First-principles data

compound	symmetry	case	theory	remark	ionization potential (IP) [eV]
(100)-oriented I4In2Sr surface	C2/m	18.2 Å slab	DFT (r2SCAN)	-	5.8
BaSr2Sc2O6	I4/mmm	(101) surface, 4.0 Å film	DFT (r2SCAN)	-	4.7
BiScTe3	-	2D sheet	HISS	doubtful	6.8
RbLiPbCl6	P312	(11-20) surface, 9.9 Å film	DFT-LDA	-	6.7
(100)-oriented CaLa2N4Th surface	I4/mmm	10.2 Å slab	DFT (PBEsol)	-	2.7
(010)-oriented Cd2HgS3 surface	Cmc2_1	10.8 Å slab	TM	-	5.8
SrZnAsF	-	(100) film, about 8 Å thick	DFT (r2SCAN)	-	3.8
ordered In0.75Ga0.25Te0.25Se0.75	Pm	2D sheet, N = 2 layers	MVS	doubtful	5.7